Simulation summary

Task: estimate the HSE06 result for Cs2CdU3O12 in R-3m, rhombohedral.
Answer: largest absolute integrated magnetization in any O atomic sphere 0.17 Bohr magnetons

Task: estimate the r²SCAN+rVV10 result for GaTeSe2 in P1.
Answer: average QTAIM atomic volume of Ga 15.3 Å^3, average QTAIM atomic volume of Te 31.7 Å^3 and average QTAIM atomic volume of Se 33.0 Å^3

Task: estimate the r2SCAN result for Ca2NiSi2 in C2/m (remark: metallic, and in good metals electrons carry most of the heat).
Answer: B/G ratio 2.36, longitudinal sound velocity vL 5.44 km s⁻¹, vt 2.83 km s⁻¹, vm 3.17 km s⁻¹, Debye temperature θD 347 K and minimum lattice contribution to the thermal conductivity 0.84 W m⁻¹ K⁻¹

Q: What does r2SCAN give for AgPtO2 in P2/m, monoclinic?
A: The electron DOS effective mass is 1.3 m_0, the effective density of states for electrons at T = 300 K is 3.8e+19 cm⁻³, the CB1–CB2 separation is 1.22 eV, the effective mass of a hole (m*h) is 2.7 m_0, the hole density-of-states effective mass is 3.2 m_0 and the effective DOS Nv (T = 300 K) is 1.4e+20 cm⁻³.

Q: What does r²SCAN+rVV10 give for Fr2LiHoBr6 in Fm-3m, cubic?
A: The closest Li–Br contact distance is 2.74 Å, the closest Ho–Br contact distance is 2.76 Å and the closest Fr–Br contact distance is 3.89 Å.

Task: estimate the HSE06 + spin-orbit coupling result for Bi2Se2S in R3m.
Answer: conduction-band effective mass 0.18 m_0

Task: estimate the HSE06 result for Cs2Mn(AsO4)(CO3) in P21/m.
Answer: largest absolute integrated magnetization in any Mn atomic sphere 3.32 Bohr magnetons

Q: What does r²SCAN + spin-orbit coupling give for CsMgGaF6 in Imma, orthorhombic?
A: The valence-band spin splitting is 0.00 meV, the α (VB spin splitting) is 0.00 eV Å, the conduction-band spin splitting is 0.00 meV and the spin-splitting strength α in the conduction band is 0.00 eV Å.

Task: estimate the r²SCAN+U result for Mg2TaVO6 in P21/m.
Answer: electron occupation of the 5d subshell per tantalum atom 2.4, normalized first moment of the occupied Ta 5d projected density of states about the VBM -5.92 eV, electron occupation of the 3d subshell per vanadium atom 3.1, normalized first moment of the occupied V 3d projected density of states about the VBM -2.23 eV, electron occupation of the 2p subshell per oxygen atom 5.1 and normalized first moment of the occupied O 2p projected density of states about the VBM -4.25 eV

Task: estimate the r2SCAN result for Ba2Np2O7 in Imma, orthorhombic.
Answer: effective DOS Nv (T = 300 K) 9e+19 cm⁻³, spacing between the uppermost valence band and the next one of like spin 0.28 eV and absolute VBM↑–VBM↓ separation 1.94 eV

Q: What does r2SCAN give for Sr2LaRh4Sb3 in P-4m2?
A: The average volume per atom is 23.3 Å^3/atom.

Q: What does r2SCAN give for Ag6Ga2Al in P-1, triclinic?
A: The plasma frequency ωp is 6.82 eV, the square root of the mean-square Fermi velocity is 10.8 ×10⁵ m/s, the product of resistivity and mean free path is 12.0 ×10⁻¹⁶ Ω m², the minimum unscreened plasma frequency is 6.10 eV, the largest principal plasma frequency is 7.26 eV and the figure of merit ρλ along the optimal transport axis is 10.7 ×10⁻¹⁶ Ω m².

Q: What does r2SCAN give for Ca2YAl9 in R-3m, rhombohedral?
A: The average Bader charge of Ca is 1.25 e, the average Bader charge of Y is 1.52 e and the average Bader charge of Al is -0.45 e.

Task: estimate the r²SCAN+rVV10 result for CsPt2Se3 in R-3m.
Answer: average QTAIM atomic volume of Cs 37.7 Å^3, average QTAIM atomic volume of Pt 21.1 Å^3 and average QTAIM atomic volume of Se 28.7 Å^3

Task: estimate the r²SCAN+rVV10 result for In2HfI6 in R-3, rhombohedral.
Answer: splitting of the top two valence bands 0.35 eV

Q: What does r2SCAN give for CrMnNi4Sn2 in R-3m, rhombohedral?
A: The site-resolved magnetic moment (Cr) is 3.29 Bohr magnetons and the site-resolved magnetic moment (Mn) is 3.81 Bohr magnetons.

Q: What does r²SCAN+rVV10 give for Cs2HfBr4F2 in I4/mmm, tetragonal?
A: The effective mass of electrons in the (001) plane is 1.1 m_0.

Task: estimate the r²SCAN+rVV10 result for CsYCoSe3 in Cmcm, orthorhombic.
Answer: ΔE_hull 0.0 meV atom⁻¹, E_coh per atom 4.51 eV per atom and density 4.90 g/cc

Task: estimate the r²SCAN+rVV10 result for RaSe2 in C2/c, monoclinic.
Answer: average volume per atom 35.5 Å^3/atom

Task: estimate the r²SCAN+rVV10 result for TlBiSnTe3 in P2_1/m, monoclinic.
Answer: EFG Vzz (Tl) 12.2 ×10²¹ V/m², asymmetry parameter η of the Tl EFG tensor 0.67, EFG Vzz (Bi) -12.7 ×10²¹ V/m², asymmetry parameter η of the Bi EFG tensor 0.27, size of the Bi NMR quadrupolar coupling CQ 130 MHz and maximum bismuth nuclear quadrupole resonance (NQR) frequency 21.5 MHz

Task: estimate the r2SCAN result for Hf2FeNiBi2 in I-42d, tetragonal.
Answer: EFG Vzz (Ni) -0.35 ×10²¹ V/m², asymmetry parameter η of the Ni EFG tensor 0.00, size of the Ni NMR quadrupolar coupling CQ 1.37 MHz, maximum nickel nuclear quadrupole resonance (NQR) frequency 0.686 MHz, EFG Vzz (Bi) -11.2 ×10²¹ V/m² and asymmetry parameter η of the Bi EFG tensor 0.86

Task: estimate the r²SCAN+rVV10 result for K2Ag2NpSe4 in C2/m, monoclinic.
Answer: heat of formation -1.17 eV per atom

Q: What does r2SCAN give for Zr2ON2 in P1, triclinic?
A: The closest Zr–N contact distance is 2.09 Å and the closest Zr–O contact distance is 2.11 Å.

Q: What does r2SCAN give for Li8Rh4O11 in P1?
A: The average Bader charge of Li is 0.90 e, the average Bader charge of Rh is 1.35 e and the average Bader charge of O is -1.15 e.